{"compound": "rhombohedral AlGa4P3Sb2", "space_group": "#160", "method": "r²SCAN", "formation energy [eV per atom]": -0.37}
{"compound": "tetragonal SnAg2CaSe4", "space_group": "#82", "method": "GGA-PBEsol", "formation energy [eV per atom]": -0.57}